DFT results

Formula; Space group; Functional; Remark; Result
Pd6Ge2S; P-62m; r²SCAN; -; mean interband ε2 from 800 to 2500 nm 38
FeTiTaO₆; #102; r2SCAN+U shifted to the HSE06 gap; -; "refractive index at long wavelengths 2.31; electronic permittivity 5.35; refractive index at 589 nm 2.42; birefringence at long wavelengths 0.119; birefringence at 589 nm 0.125; Abbe number 17"
SrSc2Zn9; R-3m; r²SCAN; -; formation energy -0.31 eV per atom
Mo₂Ga₃Al₄; #12; r²SCAN; -; "electrons per atom (filled shells, Mo 4d) 5.7; band centre from the Fermi level (filled shells, Mo 4d) -2.56 eV; electrons per atom (filled shells, Ga 4s) 1.0; band centre from the Fermi level (filled shells, Ga 4s) -7.02 eV; electrons per atom (filled shells, Ga 4p) 2.1; band centre from the Fermi level (filled shells, Ga 4p) -4.59 eV"
Cu₅Zn₅Ga₂; #166; r²SCAN; -; "nearest neighbours (Cu–Ga) 2.42 Å; nearest neighbours (Cu–Zn) 2.44 Å"
Eu2Ir3Ga9; Cmcm; r²SCAN; -; net magnetic moment 0.00 μB per atom
Mn₃In₄Cl₁₀; #139; r2SCAN+U+rVV10; -; "nearest neighbours (Mn–Cl) 2.47 Å; nearest neighbours (In–Cl) 3.07 Å"
PdAgZn4; F-43m; r²SCAN; -; "mean Bader charge (Pd) -0.42 e; mean Bader charge (Ag) -0.05 e; mean Bader charge (Zn) 0.12 e"
InAl₄Te₇; #31; r2SCAN+rVV10; -; formation energy -0.44 eV per atom
Ca₄Zn₂Ga; #166; r²SCAN; metallic, and in good metals electrons carry most of the heat; "bulk over shear modulus 1.65; longitudinal sound speed 4.13 km/s; transverse sound speed 2.39 km/s; mean sound speed 2.65 km/s; Debye temperature 261 K; minimum lattice thermal conductivity 0.54 W/(m K)"
YMgAuZn; #216; r²SCAN; -; "wavelength (dip in reflectance) 540 nm; reflectance (dip in reflectance) 39 %"
Ti₉NbAl₂; #123; r²SCAN; -; "states at the Fermi level per eV per atom of its element (Ti 3d) 1.20; states at the Fermi level per eV per atom of its element (Nb 4d) 0.96; states at the Fermi level per eV per atom of its element (Al 3p) 0.28"